Calculated properties

Calculations on a (001)-oriented SrRuO3/P4mm-KNbO3/SrRuO3 heterostructure with SrO-terminated electrodes under short-circuit boundary conditions (17 cation planes with NbO2 outermost, SrRuO3 (Pm-3m perovskite) strained to the film's in-plane cell, sharp-interface monodomain model) with LDA on r2SCAN+rVV10 geometries (remark: not checked against measurements; carriers spilled into the film in r2SCAN+rVV10, so barriers and fields reflect a pinned band edge, not the interface) yield an out-of-plane electric field in the film (negative if it opposes the polarization) of -1.6 MV/cm.
With r2SCAN+rVV10, we obtain for a shorted capacitor of wurtzite Al0.67Sc0.33N (0001) between B-ended TiB2(0001) electrodes (8 cation planes thick, ordered alloy with zigzag chains of the rarer cation, AlB2-type TiB2 strained to fit the film, abrupt single-domain model) (remark: not checked against measurements; the electrode is strained by up to 6.8%; an electrode reconstructed) an out-of-plane electric field in the film (negative if it opposes the polarization) of 8.2 MV/cm.
With PBEsol on r2SCAN+rVV10 geometries, we obtain for a wurtzite Al0.67Sc0.33N(0001) capacitor with short-circuited Pt(111) electrodes (8 cation planes thick, ordered alloy with zigzag chains of the rarer cation, at +2% biaxial strain, fcc Pt strained to fit the film, abrupt single-domain model) (remark: not checked against measurements) an out-of-plane electric field in the film (negative if it opposes the polarization) of 0.6 MV/cm.
With RPBE on r2SCAN+rVV10 geometries, we obtain for a (001)-oriented ferroelectric BaTiO3 film (P4mm) sandwiched between short-circuited iridium-terminated IrAl(001) electrodes (16 cation planes thick, ending in TiO2 below and BaO above, CsCl-type IrAl strained to fit the film, abrupt single-domain model, polarized toward the top interface) (remark: not checked against measurements; the electrode is strained by up to 6.2%; a band edge may be pinned at the Fermi level) an out-of-plane electric field in the film (negative if it opposes the polarization) of 1.2 MV/cm.
Calculations on a polar Pca2_1 Hf0.5Zr0.5O2(001) slab between the Ta faces of two TaN(111) electrodes shorted together (NaCl-type TaN strained onto a cation-ordered film of 6 cation planes, sharp-interface monodomain model, polarization relative to the cubic CaF₂-type structure) with r2SCAN+rVV10 (remark: not checked against measurements; the film is so thin that its interfaces distort its middle; an electrode reconstructed) yield an out-of-plane electric field in the film (negative if it opposes the polarization) of 4.7 MV/cm.
With r2SCAN+rVV10, we obtain for a wurtzite Al0.67Sc0.33N(0001) capacitor with short-circuited Al(111) electrodes (8 cation planes thick, ordered alloy with zigzag chains of the rarer cation, fcc Al strained to fit the film, abrupt single-domain model, with 1/3 N added for each outermost cation at its top interface, polarized away from the top interface) (remark: not checked against measurements; an electrode reconstructed) an out-of-plane electric field in the film (negative if it opposes the polarization) of 1.7 MV/cm.
With TASK on r2SCAN+rVV10 geometries, we obtain for the Ru/o-Hf0.5Zr0.5O2/Ru stack in short circuit ((111)-oriented Pca2_1 film, (0001)-oriented metal) (6 cation planes thick, ordered alloy, hcp Ru strained to fit the film, abrupt single-domain model, polarization counted from cubic fluorite, with 1/2 O removed for each outermost cation at its top interface, polarized away from the top interface) (remark: not checked against measurements) an out-of-plane electric field in the film (negative if it opposes the polarization) of 2.9 MV/cm.
With r2SCAN+rVV10, we obtain for the Mo/o-Hf0.5Zr0.5O2/Mo stack in short circuit ((001)-oriented Pca2_1 film, (110)-oriented metal) (film: ordered alloy of 8 cation planes, electrodes: bcc Mo strained to the film, interfaces: abrupt, single domain, P reference: cubic fluorite, added N at top interface: 1/2 per outermost cation, P direction: away from top interface) (remark: not checked against measurements) an out-of-plane electric field in the film (negative if it opposes the polarization) of 0.0 MV/cm.
With RPBE on r2SCAN+rVV10 geometries, we obtain for a short-circuited VN(001)/PbTiO3(001)/VN(001) heterostructure with PbTiO3 in the tetragonal P4mm phase (17 cation planes thick, ending in TiO2, rock-salt VN strained to fit the film, abrupt single-domain model) (remark: not checked against measurements; the electrode is strained by up to 5.3%; sensitive to the k-mesh; carriers spilled into the film in r2SCAN+rVV10, so barriers and fields reflect a pinned band edge, not the interface) an out-of-plane electric field in the film (negative if it opposes the polarization) of -1.6 MV/cm.
With r2SCAN+rVV10, we obtain for a shorted capacitor of tetragonal (P4mm) PbTiO3 (001) between Pt(001) electrodes (17 cation planes thick, ending in TiO2, fcc Pt strained to fit the film, abrupt single-domain model, with Sn in place of all the outermost cations at its top interface, polarized toward the top interface) (remark: not checked against measurements; carriers spilled into the film in r2SCAN+rVV10, so barriers and fields reflect a pinned band edge, not the interface) an out-of-plane electric field in the film (negative if it opposes the polarization) of 3.6 MV/cm.
Calculations on a shorted capacitor of wurtzite GaN (0001) between N-ended TiN(111) electrodes (8 cation planes thick, rock-salt TiN strained to fit the film, abrupt single-domain model) with LDA on r2SCAN+rVV10 geometries (remark: not checked against measurements; the electrode is strained by up to 6.6%; an electrode reconstructed; sensitive to the k-mesh) yield an out-of-plane electric field in the film (negative if it opposes the polarization) of -0.6 MV/cm.
With TASK on r2SCAN+rVV10 geometries, we obtain for a shorted capacitor of polar (Pca21) Hf0.5Zr0.5O2 (001) between W(110) electrodes (8 cation planes thick, ordered alloy, bcc W strained to fit the film, abrupt single-domain model, polarization counted from cubic fluorite, with 1/2 H added for each outermost cation at its top interface, polarized toward the top interface) (remark: not checked against measurements) an out-of-plane electric field in the film (negative if it opposes the polarization) of 1.0 MV/cm.
Calculations on a (001)-oriented SrRuO3/P4mm-PbTiO3/SrRuO3 heterostructure with SrO-terminated electrodes under short-circuit boundary conditions (17 cation planes thick, ending in TiO2, cubic perovskite SrRuO3 strained to fit the film, abrupt single-domain model, with Zr in place of all the outermost cations at its top interface, polarized away from the top interface) with TASK on r2SCAN+rVV10 geometries (remark: not checked against measurements; sensitive to spin; carriers spilled into the film in r2SCAN+rVV10, so barriers and fields reflect a pinned band edge, not the interface) yield an out-of-plane electric field in the film (negative if it opposes the polarization) of -4.8 MV/cm.
Calculations on the V/o-HfO2/V stack in short circuit ((001)-oriented Pca2_1 film, (110)-oriented metal) (ferroelectric thickness 8 cation layers, mismatch strain applied to the bcc V metal, abrupt junctions, one domain, P referred to centrosymmetric cubic fluorite) with PBEsol on r2SCAN+rVV10 geometries (remark: not checked against measurements) yield an out-of-plane electric field in the film (negative if it opposes the polarization) of -1.6 MV/cm.
Calculations on the Re/o-ZrO2/Re stack in short circuit ((001)-oriented Pca2_1 film, (0001)-oriented metal) (8 cation layers thick, hcp Re strained to match the film, abrupt interfaces, single domain, polarization relative to cubic fluorite) with LDA on r2SCAN+rVV10 geometries (remark: not checked against measurements; the electrode is strained by up to 6.0%) yield an out-of-plane electric field in the film (negative if it opposes the polarization) of 2.8 MV/cm.
Calculations on a polar Pca2_1 Hf0.5Zr0.5O2(001) slab between the Ti faces of two TiN(111) electrodes shorted together (film: 8 cation layers of ordered alloy, electrodes: rock-salt TiN strained to film, model: abrupt and single-domain, P reference: cubic fluorite, top interface: 1/2 F added per outermost cation, P direction: toward top) with PBEsol on r2SCAN+rVV10 geometries (remark: not checked against measurements; sensitive to spin) yield an out-of-plane electric field in the film (negative if it opposes the polarization) of -0.8 MV/cm.
With TASK on r2SCAN+rVV10 geometries, we obtain for the Ru/o-ZrO2/Ru stack in short circuit ((001)-oriented Pca2_1 film, (0001)-oriented metal) (8 cation layers thick, hcp Ru strained to match the film, abrupt interfaces, single domain, polarization relative to cubic fluorite) (remark: not checked against measurements; the electrode is strained by up to 5.5%) an out-of-plane electric field in the film (negative if it opposes the polarization) of 1.4 MV/cm.
With PBEsol on r2SCAN+rVV10 geometries, we obtain for a shorted capacitor of tetragonal (P4mm) PbZr0.5Ti0.5O3 (001) between Cu(001) electrodes (17 cation planes thick, ending in (Zr,Ti)O2, ordered alloy, fcc Cu strained to fit the film, abrupt single-domain model) (remark: not checked against measurements; a band edge may be pinned at the Fermi level) an out-of-plane electric field in the film (negative if it opposes the polarization) of -3.0 MV/cm.